Simulation summary

Task: estimate the LAK on r2SCAN geometries result for an H atom (of a hydroxyl; nearest O at 0.989 and 1.89 Å; its O has Zn at 2.11 Å (which has 5 O), Zn at 2.13 Å (4 O), In at 2.32 Å (5 O)) at interstitial H (charge +1; as a hydroxyl; nearest metals Zn at 2.4 Å, Zn at 2.5 Å, Zn at 2.6 Å, In at 2.7 Å and Zn at 3.0 Å) in amorphous In-Zn oxide (In:Zn = 1:2) (remark: such values missed their lab check, which had only other elements; a learned potential made the glass).
Answer: C_Q (e²qQ/h) of ²H 0.226 MHz and EFG asymmetry parameter η 0.07